Simulation summary

r2SCAN run on beta-O2Pt finished: magnetic moment = 0.0 μB/atom
vdW-DF3-opt2 run on PdSO3 [P21/m] finished: magnetic moment = 0.0 μB/atom
r²SCAN+rVV10 run on CsNa2O6PrSb2 [P-3] (remark: 4f moments left out) finished: magnetic moment = 0.0 μB/atom
r2SCAN run on Ca2HP [R-3m] finished: magnetic moment = 0.0 μB/atom
r2SCAN run on H6MgNi3 [R3] finished: magnetic moment = 0.0 μB/atom
HSE06 run on O2PbZr2 [I4/mmm] finished: magnetic moment = 0.0 μB/atom
r2SCAN run on Hf2NiP [P21/m] finished: magnetic moment = 0.0 μB/atom
r2SCAN run on Sc2Ni3Ga5 [Cmc21] finished: magnetic moment = 0.0 μB/atom
r2SCAN run on C4MoTi4 [I4/m] finished: magnetic moment = 0.0 μB/atom
r2SCAN run on S6Sb3Y [P2_1/m] finished: magnetic moment = 0.0 μB/atom
r2SCAN run on Ca2NiAlO5 [Ima2] finished: magnetic moment = 0.1 μB/atom
r2SCAN run on CCo3Nb3 [Fd-3m] finished: magnetic moment = 0.6 μB/atom
r2SCAN run on AsCuSe [Pbcn] finished: magnetic moment = 0.0 μB/atom
r2SCAN run on MnFeGa [Pnma] finished: magnetic moment = 1.9 μB/atom
r2SCAN run on La3N6Ta2 [I4/mmm] finished: magnetic moment = 0.0 μB/atom
r2SCAN run on tetragonal MgO4Ti2 finished: magnetic moment = 0.0 μB/atom